amorphous InGaZnO4 of low density (5.53 g/cm³), Zn atom (bonded to 3 O at 1.88 to 2.00 Å), defect-free, quenched sample 5
functional: r2SCAN with semicore states
remark: such values missed their lab check; a learned potential made the glass
⁶⁷Zn quadrupole coupling constant (C_Q): 50.5 MHz

a-InZnO (In:Zn = 1:3), Zn atom (bonded to 4 O; 3.46 Å from the defect) at an O vacancy holding one H (charge +1; as H on metal; the missing O was bonded to 2 In and 2 Zn; nearest metals Zn at 1.8 Å, In at 2.2 Å, In at 2.4 Å, Zn at 2.6 Å and Zn at 3.0 Å)
functional: LAK on r2SCAN geometries
remark: such values missed their lab check; a learned potential made the glass
⁶⁷Zn quadrupole coupling constant (C_Q): 18.8 MHz

amorphous In-Ga-Zn oxide (In:Ga:Zn = 1:1:2), Zn atom (bonded to 4 O; 2.32 Å from the defect) at interstitial H (charge -1; as a hydroxyl; nearest metals Zn at 2.3 Å, Zn at 2.5 Å, Zn at 2.6 Å, In at 2.9 Å and Zn at 2.9 Å)
functional: LAK on r2SCAN geometries
remark: such values missed their lab check; a learned potential made the glass; it may ionize in a larger cell; metals trap two of the electrons, and in HSE06 such forms are almost never as stable as charge +1; includes a lasting rearrangement of the glass
⁶⁷Zn quadrupole coupling constant (C_Q): -23.7 MHz

amorphous In-Ga-Zn-O (In:Ga:Zn = 1:3:6), Zn atom (bonded to 3 O and 1 H; to 4 O without the defect; 1.69 Å from the defect) at interstitial H (charge -1; as H on metal; nearest metals Zn at 1.6 Å, Zn at 1.7 Å, Zn at 2.7 Å, Zn at 3.0 Å and Zn at 3.0 Å)
functional: DFT (r2SCAN)
remark: such values missed their lab check; a learned potential made the glass; usually not the lowest form at this charge; the sign means little, as η is near 1
⁶⁷Zn quadrupole coupling constant (C_Q): 22.5 MHz
EFG asymmetry parameter η: 0.93

amorphous In-Zn oxide (In:Zn = 1:5), Zn atom (bonded to 4 O at 1.88 to 2.08 Å) (the higher in coupling of 2 such), defect-free, quenched sample 1
functional: DFT (r2SCAN)
remark: such values missed their lab check; a learned potential made the glass
⁶⁷Zn quadrupole coupling constant (C_Q): -29.0 MHz
EFG asymmetry parameter η: 0.44

amorphous In-Ga-Zn oxide (In:Ga:Zn = 2:1:2), Zn atom (bonded to 4 O; to 5 O without the defect; 2.46 Å from the defect) at interstitial H (charge -1; as a hydroxyl; nearest metals Zn at 2.5 Å, In at 2.6 Å, Ga at 2.6 Å, Zn at 2.6 Å and Zn at 2.7 Å)
functional: LAK on r2SCAN geometries
remark: such values missed their lab check; a learned potential made the glass; it may ionize in a larger cell; metals trap two of the electrons, and in HSE06 such forms are almost never as stable as charge +1; the sign means little, as η is near 1
⁶⁷Zn quadrupole coupling constant (C_Q): 22.3 MHz

amorphous In-Ga-Zn-O (In:Ga:Zn = 4:2:3), Zn atom (bonded to 5 O; 3.97 Å from the defect) at interstitial H (charge -1; as H on metal; nearest metals In at 2.0 Å, In at 2.0 Å, In at 2.3 Å, Zn at 3.0 Å and Zn at 3.0 Å)
functional: LAK on r2SCAN geometries
remark: such values missed their lab check; a learned potential made the glass; usually not the lowest form at this charge; includes a lasting rearrangement of the glass
⁶⁷Zn quadrupole coupling constant (C_Q): -18.2 MHz